First-principles data

HSE06 run on AlGaSb2 (space group P-4m2, No. 115), Nb_Ga, an ordered alloy finished: nearest-neighbor Nb-Sb distance (charge state 0) = 2.73 angstrom, distance of the Nb atom from the lattice site, charge 0 = 0.03 angstrom